DFT results

otherwise Cl-covered Si(001)-(2×1) with SB steps (rebonded), reaction CH3* + H* → CH4(g) (recombinative desorption) at two neighbouring rebonded atoms at a step's foot (Si-CH3 and Si-H), lateral cell area of 4.73 nm²
functional: transition-state theory on rev-vdW-DF2//r²SCAN+rVV10
remark: r2SCAN+rVV10 missed its lab check on barriers; a state with two lone dangling bonds may have a lower, spin-polarized form
decadic logarithm of the kinetic constant for passing over the barrier, k in s⁻¹, at 400 °C: -7.0
decadic logarithm of the kinetic constant for passing over the barrier, k in s⁻¹, at 600 °C: -2.3
decadic logarithm of the kinetic constant for passing over the barrier, k in s⁻¹, at 800 °C: 0.6
decadic logarithm of the kinetic constant for passing over the barrier, k in s⁻¹, at 1000 °C: 2.6

Ru (ruthenium)
functional: TASK
remark: not checked against measurements
combined area of the spin-up and spin-down Fermi surfaces: 67.9 Å⁻²
vF (Fermi-surface average): 8.01 ×10⁵ m/s
Fermi-level DOS per atom: 0.749 states/(eV atom)

methyl-functionalized amorphous SiO2 (model of SiOCH) with 2.8 Si-CH3/nm² and 1.4 OH/nm², reaction [C2H3O2]* + Ta(NMe2)5 → NMe2* + [C2H3O2]Ta(NMe2)4 (Ta(NMe2)5 = pentakis(dimethylamido)tantalum) at a full inhibitor layer of acetic acid (bound by AcOH + OH* → C2H3O2* + H2O; 0.7 per nm²), slab cell with a surface area of 1.45 nm²
functional: ωB97M-V//r²SCAN+rVV10
remark: not checked against measurements; one patch of a glass that a learned potential made; the slab may have a lower form
energy of the transition state with respect to the separated reactants: 1.20 eV
activation barrier from the adsorbed state: 1.94 eV
ΔE, separated reactants → adsorbed products: -1.78 eV
reaction energy between isolated reactants and isolated products: -0.80 eV

layered hexagonal (held flat) AlN with Lu on 16.7% of the cation sites, clamped to the wurtzite phase's (0001) plane at -3% biaxial strain, one quasi-random Al40Lu8N48 cell
functional: r²SCAN+rVV10
remark: not checked against measurements
relative energy (wurtzite film = 0): 618.0 meV per formula unit